Calculated properties

InGa3AsSb3 (No. 156), with the lattice vectors of InGa3PSb3
functional: GGA-PBEsol
DOS within ~0.2 eV of E_F: 0.071 states/eV per atom

AgNi2In (No. 194)
functional: DFT-LDA
remark: doubtful: the average over energy may be far from the value at the Fermi level itself, and can even change the other way
DOS within ~0.2 eV of E_F: 0.656 states/eV per atom

Ir3Cu (P4/mmm)
functional: HSE
DOS within ~0.2 eV of E_F: 0.545 states/eV per atom
avg. Fermi velocity v_F: 6.522 10⁵ m/s
Voigt–Reuss–Hill shear modulus: 167.1 GPa
aggregate Young's modulus Y (VRH): 422.1 GPa
C11: 597.8 GPa
C12: 145.7 GPa

Mg3AgZn2 (No. 123)
functional: HSE
remark: doubtful: the k-mesh, or the interpolation on it, may be too coarse
DOS within ~0.2 eV of E_F: 0.214 states/eV per atom

ScIrCoGa (No. 216)
functional: HSE
DOS within ~0.2 eV of E_F: 0.088 states/eV per atom
Voigt–Reuss–Hill shear modulus: 110.4 GPa
aggregate Young's modulus Y (VRH): 276.7 GPa
C11: 310.0 GPa
C12: 125.7 GPa
C44: 124.5 GPa

Ta2Ti2CN (No. 164)
functional: r2SCAN+SOC
DOS within ~0.2 eV of E_F: 0.591 states/eV per atom

RuPt2Al4 (R-3m), +1% uniaxial strain along [0001]
functional: HSE12s+SOC
DOS within ~0.2 eV of E_F: 0.214 states/eV per atom
E(ε) − E(0): 1.157 meV atom⁻¹
applied uniaxial stress (σ > 0 for tension): 2.521 GPa

Nb2Tl (No. 139)
functional: GGA-PBEsol
DOS within ~0.2 eV of E_F: 0.830 states/eV per atom
avg. Fermi velocity v_F: 3.396 10⁵ m/s

HgAl2 (No. 225), with the lattice vectors of AuAl2
functional: LDA (VWN)
DOS within ~0.2 eV of E_F: 0.241 states/eV per atom
avg. Fermi velocity v_F: 9.243 10⁵ m/s

TaSnSSe3 (No. 156)
functional: r2SCAN+rVV10
DOS within ~0.2 eV of E_F: 0.515 states/eV per atom

CaTiPt2Ge (No. 119)
functional: GGA-PBEsol
DOS within ~0.2 eV of E_F: 0.725 states/eV per atom
Voigt–Reuss–Hill shear modulus: 33.33 GPa
aggregate Young's modulus Y (VRH): 91.94 GPa
C11: 143.0 GPa
C12: 106.3 GPa
C13: 114.8 GPa

CoCrF6 (No. 148), with the lattice vectors of CoWF6
functional: MVS
DOS within ~0.2 eV of E_F: 1.485 states/eV per atom
spin polarization near the Fermi level: -18.14 %
maximum site-projected spin moment: 3.205 Bohr magnetons